Simulation summary

amorphous In-Ga-Zn oxide (In:Ga:Zn = 10:1:1), O atom (bonded to 2 In and 2 Zn; 3.38 Å from the defect) at an O vacancy (charge 0; the missing O was bonded to 2 In and 1 Zn; nearest metals In at 1.7 Å, In at 1.9 Å, Zn at 2.1 Å, In at 3.4 Å and In at 3.5 Å) | LAK on r2SCAN geometries (remark: such values missed their lab check; a learned potential made the glass; it may ionize in a larger cell) | nuclear quadrupole coupling constant C_Q of ¹⁷O 1.29 MHz
S in place of one Nb atom 4.6 Å below the Nb(110) surface | rev-vdW-DF2 | z(S) − z(top atoms of clean surface) -4.89 angstrom | off-centre displacement of the sulfur atom 0.38 angstrom | shortest d(S–Nb) 2.54 angstrom | S Bader charge -1.17 e | maximum host-atom displacement Δr_max 0.23 angstrom
non-crystalline In–Ga–Zn oxide with [In]:[Ga]:[Zn] = 3:1:1, In atom (bonded to 6 O at 2.12 to 2.36 Å), undefected host, quenched structure no. 3 | LAK on r2SCAN geometries (remark: such values missed their lab check, which had only other elements; a learned potential made the glass) | ¹¹⁵In quadrupolar coupling constant C_Q -209 MHz
a-InGaZnO4 (low density, 5.24 g/cc), Ga atom (bonded to 4 O; 2.43 Å from the defect) at an O vacancy holding two H (charge +2; as one H on metal and a hydroxyl; the missing O was bonded to 2 Ga and 1 Zn; nearest metals Ga at 1.7 Å, Ga at 1.9 Å, In at 4.0 Å, Ga at 4.0 Å and Zn at 4.2 Å) | r2SCAN meta-GGA (remark: such values missed their lab check; a learned potential made the glass) | ⁷¹Ga C_Q 9.3 MHz | quadrupolar asymmetry parameter η_Q 0.27
γ-indium(II) selenide, Ge substitutional on Se, at the 3a Wyckoff position with 3 In nearest neighbours, average distance 2.65 Å | r2SCAN+rVV10 | closest germanium–indium distance, charge state -1 2.60 angstrom | displacement of Ge from the lattice site in charge state -1 0.28 angstrom | closest germanium–indium distance, charge state -2 2.62 angstrom | displacement of Ge from the lattice site in charge state -2 0.54 angstrom
reaction Co(iPr-amd)* → Co* + iPr-amd* on Al/Co-terminated CoAl(110), iPr-amd: N,N'-diisopropylacetamidinate | optB88-vdW//rev-vdW-DF2 (remark: this method puts whole depositions too far uphill; the program warned about an electronic state) | reaction energy relative to isolated adsorbed species, without coadsorbate interactions 0.06 eV
HfZrO4 (space group Pc), F on O's site next to a vacancy of Zr, polar orthorhombic phase, Hf and Zr in alternate (001) planes, charge -3, on the O site with 2 Zr at 2.04 to 2.16 Å and 1 Hf at 2.13 Å, atom: F with 1 Hf at 2.11 Å, 1 Zr at 2.19 Å and 2 O at 2.46 to 2.71 Å, part of the defect | PBEsol ΔSCF on r2SCAN geometries (remark: such values missed their lab check, which had only other elements) | F 1s core-level binding energy shift relative to substitutional F on the O site in charge state +1 -1.73 eV
TiO2 in the rutile structure with Si occupying 1 of the Ti sites in 8 formula units, (110) thin film strained to match SnO2 in plane, space group P1, a ≤ b in the ideal rutile setting | DFT-LDA (remark: not checked against measurements; for one orientation of the dopants) | unit cell parameter a 4.545 angstrom | length of lattice vector b 4.583 angstrom | unit cell parameter c 3.192 angstrom | cell volume divided by the number of formula units 33.07 Å³ | maximum deviation of the cell angles from 90° 4.0 deg
gas-phase dissociation AsMe2(iPr) → AsMe2 + iPr | PBE0-D3(BJ)//ωB97X-D3(BJ) (remark: not checked against measurements) | 0 K bond dissociation energy 2.42 eV
NH2NH adsorbed on the Ru(0001) surface with 1.3 preadsorbed EtCp ligands per nm², in-plane cell area 1.59 nm² | rev-vdW-DF2 | d(N_ads–Ru_surf), shortest 2.11 angstrom | d(N–H) in the adsorbate 1.03 angstrom | adsorbate N–N bond length 1.45 angstrom
gas-phase reaction Fe(CO)4(SMe2) → Fe(CO)3(SMe2) + CO | r2SCAN-D4//PBE0-D3(BJ) (remark: this method missed its lab check; a ground state's spin is unsure) | ΔH_diss(298 K) of the bond 167.6 kJ/mol
[InCl5(H2O)]²⁻(aq), oct., spin mult. 1 | ωB97M-V/SMD//B3LYP-D4 with no outer waters | IAO charge on In 1.00 e | average intrinsic atomic orbital (IAO) charge per Cl ligand -0.62 e | IAO fragment charge of coordinated H2O 0.10 e | IAO charge on the most positive H 0.419 e
monoclinic HfO2(-111) hydroxylated to 2.3 bridged and 2.3 terminal OH groups/nm², C atom (bonded to H and 2 N; C-N 1.33 to 1.34 Å) of intact adsorbed 1,2,4-triazole, surface coverage 0.76 nm⁻² | r2SCAN ΔSCF on r2SCAN+rVV10 geometries (remark: its lab check passed, but had no case like this) | C 1s core-electron binding energy (CEBE) from the adsorbate-free substrate's vacuum level on a scale anchored to one measured line 291.63 eV
interstitial O at the asymmetric 48.9° grain boundary (1 -4 0)/(-10 -2 7) (Σ51) in bcc Mo, site ranked 10 of 121 from the most stable by a learned potential, 0.81 solute atoms per nm² | r2SCAN meta-GGA (remark: the solute changed the boundary's structure) | minimum O-Mo distance 2.07 angstrom | Bader charge of the O solute -1.25 e | volume of the Voronoi polyhedron around the O solute 11.4 Å³
aluminium nitride, C interstitial, μ_tot(q = -1) = 1 μB, μ_tot(q = -2) = 0 μB, q = -2 in a metastable atomic configuration | r2SCAN meta-GGA (remark: such energies were too low in their lab check) | vertical photoionisation energy for electron release from charge state -2 1.77 eV | classical (Franck-Condon) emission energy for radiative hole capture at charge -2 3.14 eV
GaN cluster model Ga(OH)2(H2O)-NHGa(OH)2(H2O) in the intermediate state of its Ga–N bond-breaking reaction with H3PO4 in water, 3 further explicit waters, etchant at 1 mol/L, a path on which the metal first binds the new group; at this point: with the bond whole and a new group other than water on the metal | ωB97M-V/SMD//B3LYP-D4 | WBI(Ga–N_leaving) 0.54 | IAO atomic charge at the Ga centre 1.32 e | IAO charge on the leaving N -0.95 e
Ti-site-substituted SrTiO3 in the perovskite structure (1 Zr per 4 f.u.), (001) epilayer with +2% biaxial strain, sp. gr. P1, pseudocubic a ≤ b | DFT (PBEsol) (remark: not checked against measurements; for one orientation of the dopants; omits the quantum motion that keeps real SrTiO3 non-polar; includes local shifts around the defects) | mean polar displacement Δ_Ti along a 0.123 angstrom | average polar displacement of Ti along b 0.125 angstrom | polar displacement parallel to c averaged over titanium sites 0.053 angstrom
3C-carborundum, P substitutional on Si, charge-state-specific ground-state geometry | r2SCAN meta-GGA (remark: not checked against measurements) | principal value of the isotropic elastic dipole tensor, P, for q = +1 and E_F = E_VBM (positive = expansive) -3.5 eV
dipalladium silicide (space group P-62m), bound H–vacancy pair, with the vacancy on the Pd site,, lowest-energy Pd site, H coordinated by 2 Pd | r2SCAN+rVV10 on rescaled r2SCAN geometries (remark: not checked against measurements) | interstitial H–vacancy binding energy without zero-point correction (positive = attractive) 0.40 eV | vacancy trap binding energy for the hydrogen interstitial (attraction positive, r2SCAN ZPVE included) 0.38 eV
gaseous GaEt2Cl, name: chlorodiethylgallium | PBE0-D3(BJ)//ωB97X-D3(BJ) | IP_vert 9.14 eV
appearance of Cl⁺ from gaseous PCl4 under electron impact (co-products: PCl3 + 2 e⁻) | CCSD(T)//ωB97X-D3(BJ) (remark: not checked against measurements) | E_th (thermochemical, 0 K) 13.73 eV
sinoite (disilicon dinitride oxide), missing Si atom, charge -1, spin 1/2, about C1 symmetry, nucleus: Si with 1 O at 1.63 Å and 3 N at 1.72 to 1.73 Å, 3.7 Å from the atom with the most spin | DD-PBE0 on HSE06 geometries (remark: this charge is never the stable one) | net spin within the atom's Voronoi cell 0.001 electrons
fifth intermediate in the aqueous cleavage of the Si-N bond of Si(NH2)2F-N(SiH3)2 (a cluster model of silicon nitride) by water, 3 further explicit waters, in pure water, associative path; at this point: adduct | B3LYP-D4/C-PCM | Si–N_LG distance (LG: leaving group) 1.972 angstrom
gas-phase dissociative ionization e⁻ + SnMe(SiH3) → SnMe⁺ + SiH3 + 2 e⁻ | CCSD(T)//ωB97X-D3(BJ) (remark: not checked against measurements) | E_th (thermochemical, 0 K) 8.95 eV